* Hf2RhZn in Fm-3m: optPBE-vdW mean atomic volume 17.9 Å³ per atom
* RhIn2 in #140: LDA mean atomic volume 19.0 Å³ per atom
* Zn3HgW2O8 in #1: PBEsol polycrystalline transverse sound velocity 2.192 km s⁻¹, Debye temperature (elastic) 303.9 K
* W2HfMoS8 in #156: r2SCAN+rVV10 ΔEf -1.11 eV/atom